With r²SCAN+rVV10, we obtain for Hg₅H₂ClF₂ in C2/m a share of sunlight that a flat surface absorbs of 50 %, a plasmonic quality −ε1/ε2 at 633 nm of 0.39 and a reflectance at 633 nm of 49 %.